r²SCAN gives Li4AgAu3Te4 (C2/m) (remark: doubtful: it relaxed to a cell whose proportions differ from the given one's by over 8%) a lowest ω_opt(Γ) (< 0 if imaginary) of -25.75 cm⁻¹, an average high-frequency dielectric constant of 6.779 and a n∞ (orientational average) of 2.604.

HSEsol+SOC gives Co2AlGe2 (P-3m1) a lowest ω_opt(Γ) (< 0 if imaginary) of 163.5 cm⁻¹.

HSE12 gives Ni2BaP2 (I4/mmm, tetragonal) (remark: doubtful: it relaxed to a cell whose proportions differ from the given one's by over 8%) a lowest ω_opt(Γ) (< 0 if imaginary) of -76.15 cm⁻¹.

r²SCAN predicts that Al4InP5 (R3m, rhombohedral) (at a pressure of 1.5 GPa) has a lowest ω_opt(Γ) (< 0 if imaginary) of 54.04 cm⁻¹.

GGA-PBEsol predicts that Bi2S3 (P21/m, monoclinic) (keeping the Bi2Se3 lattice) has a lowest ω_opt(Γ) (< 0 if imaginary) of 37.29 cm⁻¹.

GGA-PBEsol predicts that W2RuNi (Pmm2) (+2% uniaxial strain along [001]) has a lowest ω_opt(Γ) (< 0 if imaginary) of 79.19 cm⁻¹.

GGA-PBEsol gives SrMgPtGe2 (I-4m2) a lowest ω_opt(Γ) (< 0 if imaginary) of 75.09 cm⁻¹, a phonon contribution to the basal-plane electrical resistivity at 300 K of 16.69 micro-ohm cm, a phonon resistivity ρph parallel to c at T = 300 K of 21.66 micro-ohm cm, a dimensionless electron–phonon coupling λel-ph of 0.264 and an electron MFP at 300 K of 11.11 nm.

HSE predicts that PtCa4 (P2/m, monoclinic) has a lowest ω_opt(Γ) (< 0 if imaginary) of 59.33 cm⁻¹.

r²SCAN gives Ga2AgZr (P4/mmm, tetragonal) (at a pressure of 1.5 GPa) a lowest ω_opt(Γ) (< 0 if imaginary) of 93.22 cm⁻¹.

GGA-PBEsol predicts that KRbBr2F2 (Cmcm, orthorhombic) ((100)-plane biaxial strain: +3%, cell clamped out of plane) has a lowest ω_opt(Γ) (< 0 if imaginary) of 33.92 cm⁻¹, an average high-frequency dielectric constant of 2.749 and a n∞ (orientational average) of 1.658.

r²SCAN predicts that Al3CuNbTa (R3m, rhombohedral) (+1% axial strain in the [1-100] direction) has a lowest ω_opt(Γ) (< 0 if imaginary) of 123.5 cm⁻¹.

EAM (force field) gives Cu5Ag (P-6m2) a lowest ω_opt(Γ) (< 0 if imaginary) of 32.87 cm⁻¹.

PET-OMat-S (machine-learned potential) predicts that NiTiP (P-6m2, hexagonal) has a lowest ω_opt(Γ) (< 0 if imaginary) of 137.7 cm⁻¹.

r²SCAN predicts that K2GeBr4 (C2/m, monoclinic) has a lowest ω_opt(Γ) (< 0 if imaginary) of -71.48 cm⁻¹, an average high-frequency dielectric constant of 3.727 and a n∞ (orientational average) of 1.931.

r²SCAN predicts that OI-HfO2 has a lowest ω_opt(Γ) (< 0 if imaginary) of 82.90 cm⁻¹, an average high-frequency dielectric constant of 4.733 and a n∞ (orientational average) of 2.176. Measurements on HfO2 (phase not stated) find an electronic permittivity of 4 (from refractive index squared) and a refractive index of 2.08 (at 480 nm).

SevenNet-l3i5 (machine-learned potential) predicts that Bi4CdSb4Se (R3m, rhombohedral) (keeping the CdIn4Sb4Se lattice) has a lowest ω_opt(Γ) (< 0 if imaginary) of -45.00 cm⁻¹.

HSE gives SnSi3 (Cm, monoclinic) (under biaxial strain of +1.5% in the (001) plane) a lowest ω_opt(Γ) (< 0 if imaginary) of 65.63 cm⁻¹.

GGA-PBEsol gives Sn2Ru2LaCa (P4mm, tetragonal) ((001)-plane biaxial strain: +4.5%, cell clamped out of plane) a lowest ω_opt(Γ) (< 0 if imaginary) of 67.57 cm⁻¹.

HISS predicts that In2Zn2PtPdTi2 (P-4m2, tetragonal) has a lowest ω_opt(Γ) (< 0 if imaginary) of -32.19 cm⁻¹.

PET-OMat-S (machine-learned potential) predicts that MoTaNbC3 (P-3m1) has a lowest ω_opt(Γ) (< 0 if imaginary) of -43.97 cm⁻¹.

MACE-MPA-0 (machine-learned potential) gives AuGeAs2 (C2/m, monoclinic) a lowest ω_opt(Γ) (< 0 if imaginary) of 53.09 cm⁻¹.

GGA-PBEsol gives PtIr2Sc4 (R-3m, rhombohedral) a lowest ω_opt(Γ) (< 0 if imaginary) of 84.79 cm⁻¹, a phonon contribution to the basal-plane electrical resistivity at 300 K of 14.32 micro-ohm cm, a phonon resistivity ρph parallel to c at T = 300 K of 14.78 micro-ohm cm, a dimensionless electron–phonon coupling λel-ph of 0.217 and an electron MFP at 300 K of 10.62 nm.

r²SCAN gives GaCo4Fe3 (P4/mmm, tetragonal) a lowest ω_opt(Γ) (< 0 if imaginary) of 161.6 cm⁻¹.

LDA gives Al2SiSe (I-42d, tetragonal) a lowest ω_opt(Γ) (< 0 if imaginary) of 88.95 cm⁻¹.

r²SCAN predicts that Ga6PSb5 (Pmm2, orthorhombic) has a lowest ω_opt(Γ) (< 0 if imaginary) of 46.81 cm⁻¹, an average lattice thermal conductivity at 300 K of 17.74 W/mK and a direction-averaged lattice contribution to the thermal conductivity at 300 K with every element isotopically pure of 18.06 W/mK.

HSE03 predicts that Al3Ni2Rh (P-3m1, trigonal) has a lowest ω_opt(Γ) (< 0 if imaginary) of 133.4 cm⁻¹.

HSE predicts that Pd2PtMg (P4/mmm, tetragonal) ((001)-plane biaxial strain: +2%, cell clamped out of plane) has a lowest ω_opt(Γ) (< 0 if imaginary) of 108.7 cm⁻¹.

r²SCAN gives FeMnF6 (R-3, rhombohedral) (remark: not the ground state) a lowest ω_opt(Γ) (< 0 if imaginary) of -648.8 cm⁻¹.

GGA-PBEsol gives AgCsBr2 (R-3m, rhombohedral) (keeping the RbAgBr2 lattice) a lowest ω_opt(Γ) (< 0 if imaginary) of 61.30 cm⁻¹, an average high-frequency dielectric constant of 4.194, a n∞ (orientational average) of 2.048 and a birefringence (ne − no) of -0.096.

r²SCAN gives CuCa2O3 (Immm, orthorhombic) a lowest ω_opt(Γ) (< 0 if imaginary) of 165.6 cm⁻¹.

GGA-PBEsol gives SnHgCl6 (R-3, rhombohedral) a lowest ω_opt(Γ) (< 0 if imaginary) of 42.17 cm⁻¹, an average high-frequency dielectric constant of 4.766 and a n∞ (orientational average) of 2.183.

GFN1-xTB (tight binding) gives NbS2 (R-3m, rhombohedral) (at a pressure of 1 GPa) a lowest ω_opt(Γ) (< 0 if imaginary) of 165.2 cm⁻¹.